crystal  system  method  remark  apparent activation barrier, referenced to the gas-phase reactant [eV]
reaction MoH2Cp2* → MoH2(Cp)* + (Cp)* on Mo(110) precovered with 1.1 (Cp) per nm²  1.75 nm² surface supercell  RPBE//rev-vdW-DF2  the barrier may be far too high, as the path may not begin at the reactant's lowest pose  -1.52
scission of surface-bound RhH(PF3)4 into surface-bound RhH(PF3)3 and PF3 on Rh(111) predosed with P to 5.1 atoms/nm²  1.57 nm² surface supercell  RPBE//rev-vdW-DF2  -  1.50
reaction Ru(EtCp)2* → Ru(cyclo[C(CHCH3)CHCHCHCH])(EtCp)* + H* on Ru(0001) precovered with 3.8 NH per nm²  1.59 nm² surface supercell  rev-vdW-DF2  this method missed its lab check on clean surfaces' barriers; any barrier to entering the layer is left out  -0.35
decomposition of N2H4* into NH2NH* and H* over Ir(111) with MeCp preadsorbed at 1.9 × 10¹⁴ cm⁻²  1.61 nm² surface supercell  optB88-vdW//rev-vdW-DF2  the same calculation in rev-vdW-DF2 missed its lab check on clean surfaces' barriers; any barrier to entering the layer is left out  -0.46
SiH2I2* → SiH2I* + I* on the Si-terminated C54-TiSi2(111) surface  -  r²SCAN+rVV10//rev-vdW-DF2  the same calculation in rev-vdW-DF2 missed its lab check; it probably has a faster way to split  -0.09
SiCl3OC(CH3)(CHC(CH3)(O))_ad → acac_ad + SiCl3_ad on NiSi2(111) (Si termination)  acac: acetylacetonate  RPBE//rev-vdW-DF2  only an estimate, as no saddle converged  1.33
reaction Ni(acac)2* → Ni(acac)* + acac* on Al/Ni-terminated NiAl(110) precovered with 1.8 acac per nm²  1.64 nm² cell, acac: acetylacetonate  RPBE//rev-vdW-DF2  DFT didn't follow the whole path  1.79
C2H6* → 2 CH3* on the Si-terminated PtSi(011) surface (b < a < c)  -  RPBE//rev-vdW-DF2  -  2.01